Calculated properties

reaction AlCl* + H* → Al* + HCl* on Al-terminated γ-TiAl(110) by r²SCAN+rVV10//rev-vdW-DF2 (remark: the same calculation in rev-vdW-DF2 missed its lab check; the slab's lower magnetic state isn't used) → activation barrier from the separately adsorbed reactants 2.88 eV
Kr + Lu system (two neutral atoms in free space), lowest electronic state found, positive if the Lu end is positive by scalar-relativistic r²SCAN → dipole moment (0.8 Å apart) -2.22 D, dipole moment (0.9 Å apart) -1.49 D, dipole moment (1 Å apart) -1.97 D, dipole moment (1.1 Å apart) -1.69 D, dipole moment (1.2 Å apart) -1.25 D, dipole moment (1.3 Å apart) -0.05 D
interstitial O in amorphous In-Ga-Zn oxide (In:Ga:Zn = 3:1:1), at a site where it rests at charge 0 as a peroxide ion, with O bonded to In at 2.11 Å, In at 2.11 Å, and O bonded to Zn at 2.06 Å, In at 2.15 Å, Fermi level at the conduction band minimum, against ½O2 by HSE06 (remark: a learned potential made the glass; not checked against measurements, and a related check on crystals missed; one site in one model) → formation energy (charge 0) 0.74 eV, formation energy (charge -2) -0.86 eV
gas-phase dissociative electron attachment e⁻ + PH2Et → PH2 + C2H5⁻ by r²SCAN-D4//ωB97X-D3(BJ) (remark: not checked against measurements) → thermochemical threshold energy at 0 K 3.08 eV
perovskite SrTiO3 with 2 Hf for Ti in 8 formula units, one quasi-random cell, stress-free, space group Cc by HSE06 on r²SCAN+rVV10 geometries (remark: not checked against measurements; functionals give different space groups) → calculated band gap 3.75 eV
gas-phase reaction Si(CH3)3(NHSi(CH3)3) + SiF(OH)(OSiH3)2 → Si(CH3)3(OSiF(OSiH3)2) + Si(CH3)3(NH2), second reactant: a molecular model of a silanol beside a fluoride; surface modeled: silica by transition-state theory with Eckart tunneling on PW6B95-D3(BJ)//ωB97X-D3(BJ) (remark: not checked against measurements) → log10 of the rate constant in cm³ molecule⁻¹ s⁻¹ (100 °C, high-pressure limit) -25.6, log10 of the rate constant in cm³ molecule⁻¹ s⁻¹ (200 °C, high-pressure limit) -24.1, log10 of the rate constant in cm³ molecule⁻¹ s⁻¹ (300 °C, high-pressure limit) -23.1, log10 of the rate constant in cm³ molecule⁻¹ s⁻¹ (400 °C, high-pressure limit) -22.5
amorphous multicomponent oxide with In, Ga and Zn cations in a mole ratio of 1:1:2, Ga atom (bonded to 4 O; 3.71 Å from the defect) at an O vacancy holding one H (charge -1; as H on metal; the missing O was bonded to 1 In, 1 Ga and 2 Zn; nearest metals Zn at 2.1 Å, In at 2.3 Å, Zn at 2.3 Å, Ga at 2.5 Å and Ga at 3.4 Å) by r²SCAN (remark: not checked against measurements; a learned potential made the glass; metals trap two of the electrons, and in HSE06 such forms are almost never as stable as charge +1; includes a lasting rearrangement of the glass; without the cell's charged background, about 0.2 eV higher per unit of positive charge; with the core hole its sign may differ) → initial-state Ga 1s binding-energy shift (relative to its element's mean in the defect-free film) -0.35 eV, initial-state Ga 1s binding-energy shift (relative to the same atom without the defect) -0.05 eV
amorphous HfF4, top Hf atom (originally bonded to 6 F) carrying 1 TMEDA (TMEDA = tetramethylethylenediamine), 1.39 nm² cell by r²SCAN+rVV10 (remark: one site of one small amorphous model) → Bader charge of the Hf atom 2.84 e, total Bader charge of the ligands 0.28 e, outward displacement of the Hf atom 0.11 Å, length of the Hf atom's shortest bond to the surface 2.12 Å, number of the Hf atom's remaining bonds to the surface 4
an isolated pair of neutral Be and Cu atoms, lowest electronic state found, spin-unrestricted by scalar-relativistic LDA (remark: unlike r2SCAN's) → net number of unpaired spins (0.25 Å apart) 1, net number of unpaired spins (0.3 Å apart) 1, net number of unpaired spins (0.35 Å apart) 1, net number of unpaired spins (0.4 Å apart) 1, net number of unpaired spins (0.45 Å apart) 1, net number of unpaired spins (0.5 Å apart) 1
hexagonal GaN, zinc on the gallium site, charge 0, spin 1/2, about Cs symmetry, nucleus: Ga with 4 N at 1.93 to 1.96 Å, 4.62 Å from the atom with the most spin, mean of 2 alike by HSE06 → quadrupole coupling eQVzz/h of ⁶⁹Ga -7.13 MHz, field-gradient asymmetry η 0.42, net spin on the atom (in its Voronoi cell) 0.000 electrons, net s spin on the atom (in its PAW sphere) -0.001 electrons, net d spin on the atom (in its PAW sphere) 0.002 electrons
corundum (Al2O3), copper interstitial defect by r²SCAN with HSE06 band edges (remark: a lower state may be missing) → zero phonon line (electron capture at charge +2) 5.22 eV, relaxation energy (electron capture at charge +2) 1.40 eV, mean phonon energy (electron capture at charge +2) 88 meV, lower bound on the Huang Rhys factor (electron capture at charge +2) 16.0, classical barrier to nonradiative capture (electron capture at charge +2) 2.60 eV, emission width at 300 K (electron capture at charge +2) 0.85 eV
SiO2 (P3121), α-quartz structure, in compression along [10-10], other stresses relaxed by r²SCAN → transverse strain (along [-12-10], at 12% compressive strain) 2.0 %, transverse strain (along [-12-10], at 14% compressive strain) 2.4 %, transverse strain (along [-12-10], at 16% compressive strain) 2.8 %, transverse strain (along [-12-10], at 18% compressive strain) 3.2 %, transverse strain (along [-12-10], at 20% compressive strain) 3.6 %, transverse strain (along [-12-10], at 22% compressive strain) 4.2 %